DFT results

With r²SCAN+D4, we obtain for AgLi2PSe2S2 (Fmm2) a V/N of 21.1 Å^3/atom.
With PBEsol, we obtain for Be2Li2PSb (P4mm) (remark: without LO-TO splitting) a top zone-centre optical mode of 546 cm^-1.